Calculated properties

crystal	symmetry	method	net magnetization [Bohr magnetons per atom]
Gd3Ir7Au2	R-3m	PBE+U	1.74